With LAK on r2SCAN geometries, we obtain for an O atom (bonded to 2 In, 1 Ga and 1 Zn at 1.89 to 2.28 Å) in amorphous indium gallium zinc oxide with an atomic ratio of In:Ga:Zn = 1:1:4 (sample 3, generated by quenching, no defect introduced) (remark: such values missed their lab check; a learned potential made the glass; the sign means little, as η is near 1) a quadrupole coupling C_Q of ¹⁷O of -2.09 MHz.
Calculations on Rh3Ga5 in P-1 (r2SCAN-optimized geometry with lattice parameters a < b < c) with HSE06 + Boltzmann transport with a constant mean free path (remark: the same calculation in r2SCAN missed its lab check) yield an apparent carrier density from the size of the mean Hall coefficient at 295 K of 2.04 ×10²² cm⁻³ and a Hall mobility at 295 K per nm of mean free path of 0.556 cm²/(V s).
With r2SCAN + Kubo-Greenwood on PBEsol geometries, we obtain for a random distribution of Al on the Ca sublattice of Al4Ca in I4/mmm (30% of Ca sites, equivalent to 6.0 per 100 total lattice sites, no thermal vibrations, isotropic average) (remark: not checked against measurements; the lattice partly rebuilt itself on relaxing; a cell changed shape, which a film might not allow) a residual resistivity of 67.7 μΩ cm and a residual resistivity per defect concentration of 11 μΩ cm per % of sites.
Calculations on a Si dangling bond (backed by three Si, a centre of the Pb family) near the interface of Si4O5N2 on Si(001) (0.9 Å into the Si from interface 1, total charge 0, reaction: Si-H + HF → Si-F + H2) with r2SCAN + harmonic transition-state theory (remark: one path at one site in one model; the reactants have a lower arrangement; only H's modes are counted; no tunnelling; not checked against measurements) yield a kinetic isotope effect on the forward rate, hydrogen over deuterium (at 125 °C) of 2.0 and a kinetic isotope effect on the forward rate, hydrogen over deuterium (at 400 °C) of 1.6.